When the (110) YNi$_4$Si surface (space group Cmmm) (YNi-terminated, with Ni beneath) is calculated with r2SCAN, the work function is 3.48 eV.